First-principles data

When diffusion of In along the (11-22)[1-100] symmetric tilt GB in hcp Ru is calculated with r²SCAN (remark: this method missed its lab check), the migration barrier of the pair of substitutional In and a vacancy on Ru sites (along [1-100]) is 2.32 eV and the migration barrier of the pair of substitutional In and a vacancy on Ru sites (along [11-2-3]) is 1.89 eV.